With r2SCAN+rVV10, we obtain for a (130)-oriented surface of RaSbO2Cl (Cmcm) a surface energy γ of 0.45 J/m^2.

With r²SCAN, we obtain for a (001)-oriented surface of Cu2BeSnS4 (I-42m) (remark: may be polar) a surface energy γ of 1.29 J/m^2.

Calculations on a (321)-oriented surface of A15 Ti3Ir with GGA-PBEsol yield a surface energy γ of 2.28 J/m^2.

With r²SCAN, we obtain for a (112)-oriented surface of RuNbO4 (I41md) a surface energy γ of 1.50 J/m^2.